Calculated properties

r²SCAN+rVV10, harmonic gives AgScS₂ (P3m1) (element: Ag) a 1D u_rms(Ag) at 298 K (r2SCAN+rVV10) of 0.242 Å.
r²SCAN+rVV10, harmonic gives AgI (F-43m) (element: Ag) a 1D u_rms(Ag) at 298 K (r2SCAN+rVV10) of 0.292 Å.